r2SCAN meta-GGA gives monoclinic TaNb$_{2}$W$_{2}$Mo$_{4}$ (C2/m, No. 12) a D(E$_{F}$) of 0.47 per eV per atom.